DFT results

* Sc2SnSe2S2 [Cm]: HSE06 hole mass (harmonic mean over directions) 0.415 m_e, energy of mixing from Sc2SnSe4 and Sc2SnS4 in the C2/m structure 0.854 meV/atom
* Li4AuBr5 [R3m]: TASK hole mass (harmonic mean over directions) 1.901 m_e